Calculated properties

the gas-phase elimination of Hacac (enol acetylacetone) from Ni(acac)2 + HI, forming Ni(acac)I (Hacac: acetylacetone (enol), acac: acetylacetonate) was studied in ωB97M-V//ωB97X-D3(BJ) (ωB97X-V for some structures) (remark: this method missed its lab check on activation energies; the saddle lies below the separated products; a ground state's spin is unsure), where its transition-state enthalpy relative to the separated reactants at 298 K for the triplet pathway equals -11.7 kJ mol⁻¹.
the gas-phase silylation NiCp(NO) + SiH4 → Ni(SiH3)(NO) + CpH was studied in PW6B95-D3(BJ)//ωB97X-D3(BJ) (remark: not checked against measurements; the saddle lies below the separated products; spin-contaminated), where its enthalpic barrier at 298 K from infinitely separated reactants along the singlet reaction path equals 161.8 kJ mol⁻¹.
Within ωB97M-V//ωB97X-D3(BJ), the ligand-exchange reaction SiH(CH₃)₂(N(CH₃)₂) + Al(CH₃)₃ → Si(CH₃)₃(N(CH₃)₂) + AlH(CH₃)₂ in the gas phase (remark: not checked against measurements) is found to have an enthalpic barrier at 298 K from infinitely separated reactants along the singlet reaction path of 63.4 kJ mol⁻¹.
the gas-phase ligand exchange TiCpCl3 + AlCl3 → TiCl4 + AlCpCl2 was studied in ωB97M-V//ωB97X-D3(BJ) (remark: not checked against measurements), where its enthalpic barrier at 298 K from infinitely separated reactants along the singlet reaction path equals 90.7 kJ mol⁻¹.
Within r²SCAN-D4//ωB97X-D3(BJ), the vapor-phase ligand metathesis of Co(CH₂CHCH₂)(CO)₃ with SiH₂I₂ giving CoI(CO)₃ and SiH₂ICH₂CHCH₂ (remark: not checked against measurements; part of the path wasn't followed, so the barrier may be higher) is found to have an enthalpic barrier at 298 K from infinitely separated reactants along the singlet reaction path of 135.5 kJ mol⁻¹.
Within CCSD(T)//ωB97X-D3(BJ), the abstraction reaction SiH(CH₃)₃ + CH₃ → Si(CH₃)₃ + CH₄ in the gas phase (remark: the same calculation in ωB97M-V missed its lab check on activation energies) is found to have an activation enthalpy at 298 K relative to the separated reactants on the doublet surface of 40.5 kJ mol⁻¹.
the oxidative addition IrCl(CO)₃(g) + CH₃OH(g) → IrH(CH₃O)Cl(CO)₃(g) was studied in ωB97M-V//ωB97X-D3(BJ) (remark: this method missed its lab check on activation energies), where its enthalpic barrier at 298 K from infinitely separated reactants along the singlet reaction path equals 164.2 kJ mol⁻¹.
Within PW6B95-D3(BJ)//ωB97X-D3(BJ), the gas-phase reaction MoH2Cp2 + Si(OCH3)(OSiH3)3 → MoH2(CH3O)Cp + Si(OSiH3)3(cyclo[CHCHCHCHCH]) (second reactant: a molecular model of a methoxy group; surface modeled: silica) (remark: not checked against measurements; the saddle lies below the separated products) is found to have an enthalpic barrier at 298 K from infinitely separated reactants along the singlet reaction path of 194.7 kJ mol⁻¹.
Within PW6B95-D3(BJ)//ωB97X-D3(BJ), the gas-phase ligand exchange Hf(N(CH3)2)4 + SiCl4 → Hf(N(CH3)2)3Cl + SiCl3N(CH3)2 (remark: not checked against measurements; a far lower saddle may exist) is found to have an enthalpic barrier at 298 K from infinitely separated reactants along the singlet reaction path of -66.6 kJ mol⁻¹.
Within ωB97M-V//ωB97X-D3(BJ), the gas-phase oxidative addition Mo(EtCp)2 + HCl → MoH(EtCp)2Cl (remark: this method missed its lab check on activation energies) is found to have a transition-state enthalpy relative to the separated reactants at 298 K for the triplet pathway of 6.0 kJ mol⁻¹.
the gas-phase protolysis Ta(CH3O)2Br3 + CH3OH → Ta(CH3O)3Br2 + HBr was studied in PW6B95-D3(BJ)//ωB97X-D3(BJ) (remark: the same calculation in ωB97M-V missed its lab check on activation energies), where its enthalpic barrier at 298 K from infinitely separated reactants along the singlet reaction path equals -0.4 kJ mol⁻¹.
the gas-phase silylation SnCl2 + Si2Cl6 → Sn(SiCl3)Cl + SiCl4 was studied in CCSD(T)//ωB97X-D3(BJ) (remark: not checked against measurements; its basis overbinds saddles with such heavy atoms, so the barrier is probably too low), where its enthalpic barrier at 298 K from infinitely separated reactants along the singlet reaction path equals 133.3 kJ mol⁻¹.